Computed values

Crystal  Space group  Functional  ΔHf [eV per atom]  lab value
Ta8Nb8InSe6S  P4mm  r2SCAN+rVV10  -0.6  -
Al13 Ni8 Pt5 Rh3 Ti1 Zn2  #1  r2SCAN  -0.8  -
magnesium disulfate (MgS2O7)  #205  r2SCAN  -1.7  -
C9 N1 Ti10  #83  r2SCAN  -1.1  -
CsSe4S5  P-1  r2SCAN+rVV10  -0.2  -
Be8 S5 Se3  #8  HSE06  -1.1  -
B4 Bi2 Hf8 Pb3 Tl3  #187  r2SCAN+rVV10  -0.5  -
NaNi34Zn23GaGe5  Amm2  r2SCAN  -0.2  -
Pt2 Sn1 Tb1  #194  r2SCAN  -1.1  -
Co3 Fe1 Sb4  #12  r2SCAN  0.0  -
Bi2 Nb2 Ta7  #139  r2SCAN  0.0  -
Pt5 Si1 Sn1  #123  r2SCAN  -0.6  -
barium carbodiimide (BaCN2)  #166  HSEsol  -0.9  BaCN2 (phase not stated): formation enthalpy = -63.6 kcal/mol, or -0.689 eV/atom (298 K)
Ag3 Ni2 Pt10 Rh3  #164  r2SCAN  0.0  -
Cu15 Se8  #31  r2SCAN  -0.1  -
LuMoO3  Pnma  r2SCAN  -2.8  -